DFT results

formula; system; theory; remark; portion of the band attributable to the stated motion [%]
α-cristobalite SiO2(101) with 4.9 single silanols per nm²; "band of the Si-O stretch of OH bonded to Hf and Si (mixed with the motion of the slab's own bonds; one mode per cell) at the reacting site after the step O-H* + HfCl4 → O-HfCl3* + HCl, 1.6 nm² cell"; r²SCAN+rVV10; "the product may have lower forms; less sure, as it couples to atoms that were held"; 66
otherwise hydrogen-terminated Si(110) surface; band of the rock of SiH3 bonded to Si (2 modes per cell) at the reacting site after the step Si2H6(g) → Si2H5* + H* (at two bonded surface atoms (bare Si and bare Si)), cell area 1.3 nm²; r²SCAN+rVV10; the product may have lower forms; 62